Calculated properties

scandium aluminum nitride (Sc3AlN4) (space group P-43m, #215) (under uniaxial strain of -1.5% in the [110] direction) was studied in SevenNet-0+D3(BJ) (machine-learned potential), where its mean atomic volume equals 13.2 A^3/atom. Ge3Si11 (space group Imm2) (+3% uniaxial strain along [100]) was studied in GGA-PBE, where its calculated electronic band gap equals 0.20 eV.